crystal, system, method, remark, result
methylated amorphous SiO2 with 2.8 Si-CH3/nm² and 1.4 OH/nm² (model of SiOCH), "reaction [C8H17O3P]H* + Ru(EtCp)2 → [C8H17O3P]Ru(EtCp)* + EtCpH (Ru(EtCp)2 = bis(ethylcyclopentadienyl)ruthenium) at a full inhibitor layer of octylphosphonic acid (bound by OctPO3H2 + OH* → PC8H18O3* + H2O; 0.7 per nm²), 1.45 nm² of surface per supercell", rev-vdW-DF2//r²SCAN+rVV10, not checked against measurements; an unconfirmed saddle; one patch of a glass that a learned potential made; the slab may have a lower form, ETS relative to the separated reactants 1.19 eV; activation energy Ea referenced to the adsorbed state 2.02 eV
amorphous Si3N4 with 4.3 NH2 and 4.3 NH per nm², "reaction N-H* + HfCl4 → N-HfCl3* + HCl at a full inhibitor layer of butyltrihydroxysilane (bound by Si(nBu)(OH)3 + NH2* → SiC4H11O3* + NH3; 3.4 per nm²), 1.16 nm² cell", r²SCAN+rVV10, not checked against measurements; an unconfirmed saddle; its edge-sharing tetrahedra may be unusually reactive; one patch of a glass that a learned potential made; the slab has a lower form, "ETS relative to the separated reactants 1.24 eV; activation energy Ea referenced to the adsorbed state 2.30 eV; transition-state destabilization by the inhibitor (positive if raised), inhibited minus uninhibited surface at their respective best sites 2.53 eV"
amorphous Al2O3 with 7.2×10¹⁴ OH/cm², "reaction O-[C3H9Si]* + MoOF4 → O-MoOF3* + [C3H9Si]F at a full inhibitor layer of (dimethylamino)trimethylsilane (bound by SiMe3(NMe2) + H* → SiC3H9* + C2H7N; 2.7 per nm²), 1.11 nm² of surface per supercell", rev-vdW-DF2//r²SCAN+rVV10, not checked against measurements; an unconfirmed saddle; one patch of a glass that a learned potential made; the slab has a lower form, ETS relative to the separated reactants 0.44 eV; activation energy Ea referenced to the adsorbed state 0.88 eV
amorphous HfO2 with 6.7×10¹⁴ OH/cm², "reaction [C6H5N]H* + Hf(NMe2)4 → [C6H5N]Hf(NMe2)3* + HNMe2 (Hf(NMe2)4 = tetrakis(dimethylamido)hafnium) at a full inhibitor layer of aniline (bound by aniline + OH* → C6H6N* + H2O; 4.2 per nm²), 1.19 nm² of surface per supercell", rev-vdW-DF2//r²SCAN+rVV10, not checked against measurements; a higher saddle may lie on the way; an unconfirmed saddle; one patch of a glass that a learned potential made, ETS relative to the separated reactants 1.18 eV; activation energy Ea referenced to the adsorbed state 1.81 eV
bare tungsten(110), "reaction Si(nBu)(OH)3 → Si(nBu)(OH)2* + OH* (Si(nBu)(OH)3 = butyltrihydroxysilane), 1.13 nm² of surface per supercell", r²SCAN+rVV10, this method missed its lab check on barriers, ETS relative to the separated reactants -2.02 eV
bare copper(111), "reaction [C4H9S]* + MoCl5 → Cl* + [C4H9S]MoCl4 at a full inhibitor layer of butanethiol (bound by BuSH → C4H9S* + ½ H2; 6.1 per nm²), less one molecule per cell,, 1.48 nm² of surface per supercell", rev-vdW-DF2//r²SCAN+rVV10, not checked against measurements; the top may be a constrained point on the way into the layer, ETS relative to the separated reactants -0.79 eV
bare ruthenium(0001), "reaction Ru(EtCp)2 → C14H17Ru* + H* (by C-H scission; Ru(EtCp)2 = bis(ethylcyclopentadienyl)ruthenium) at a full inhibitor layer of trimethoxy(propyl)silane (bound by Si(nPr)(OMe)3 → SiC6H15O3* + ½ H2; 1.9 per nm²), less one molecule per cell,, 1.57 nm² of surface per supercell", optB88-vdW//r²SCAN+rVV10, not checked against measurements, "ETS relative to the separated reactants -1.10 eV; activation energy Ea referenced to the adsorbed state 0.03 eV; transition-state destabilization by the inhibitor (positive if raised), inhibited minus uninhibited surface at their respective best sites 0.57 eV; reaction energy to the adsorbed products, relative to the separated reactants -1.80 eV"
bare Mo(110), "reaction [C4H9O3P]H* + MoCl5 → [C4H9O3P]MoCl4* + HCl at a full inhibitor layer of butylphosphonic acid (bound by BuPO3H2 → PC4H10O3* + ½ H2; 5.9 per nm²), 1.54 nm² cell", rev-vdW-DF2//r²SCAN+rVV10, "not checked against measurements; from a constrained structure, not a true saddle", ETS relative to the separated reactants 3.82 eV
clean TiN(100), "reaction [C5H4N]* + Ru(chd)(CO)3 → [C5H4N]Ru(chd)(CO)2* + CO (Ru(chd)(CO)3 = tricarbonyl(1,3-cyclohexadiene)ruthenium) at a full inhibitor layer of pyridine (bound by pyridine → C5H4N* + ½ H2; 4.5 per nm²), 1.78 nm² of surface per supercell", rev-vdW-DF2//r²SCAN+rVV10, "not checked against measurements; from a constrained structure, not a true saddle", ETS relative to the separated reactants 6.13 eV
amorphous InGaZnO4 with 6.9×10¹⁴ OH/cm², "reaction O-H* + Ru(tmm)(CO)3 → O-Ru(CO)3(tmm·H)* (Ru(tmm)(CO)3 = tricarbonyl(trimethylenemethane)ruthenium) at a full inhibitor layer of butanethiol (bound by BuSH + OH* → C4H9S* + H2O; 5.2 per nm²), 1.16 nm² of surface per supercell", rev-vdW-DF2//r²SCAN+rVV10, "not checked against measurements; from a constrained structure, not a true saddle; one patch of a glass that a learned potential made; the slab has a lower form", "ETS relative to the separated reactants 4.64 eV; activation energy Ea referenced to the adsorbed state 5.12 eV; transition-state destabilization by the inhibitor (positive if raised), inhibited minus uninhibited surface at their respective best sites 4.25 eV"
amorphous TiO2 with 4.1×10¹⁴ OH/cm², "reaction O-H* + Ru(EtCp)2 → O-Ru(EtCp)* + EtCpH (Ru(EtCp)2 = bis(ethylcyclopentadienyl)ruthenium) at a full inhibitor layer of acetylacetone (enol) (bound by Hacac + OH* → C5H7O2* + H2O; 2.0 per nm²), less one molecule per cell,, 1.46 nm² of surface per supercell", r²SCAN+rVV10, not checked against measurements; one patch of a glass that a learned potential made, "ETS relative to the separated reactants 1.46 eV; activation energy Ea referenced to the adsorbed state 2.43 eV; transition-state destabilization by the inhibitor (positive if raised), inhibited minus uninhibited surface at their respective best sites 1.05 eV; reaction energy to the adsorbed products, relative to the separated reactants 0.25 eV; E(separated products) − E(separated reactants) 1.27 eV"
FSG (SiOF) with 7 at.% F (modeled as Si36F8O68), "reaction Si-F + H2 → Si-H + HF of one molecule with one Si-F bond, one 1.58 Å bond chosen for a low-energy final state, first coordination shell 1 F + 3 O around the attacked Si and 1 Si around the leaving F", r²SCAN+rVV10, "barely checked against measurements; the glass is a bond-switching model; probably about 0.2 eV too low, to judge by coupled cluster on molecules", energy of the transition state with respect to the separated reactants (free molecule and glass) 2.80 eV; E_act with respect to the molecule's most favorable state next to the bond 2.73 eV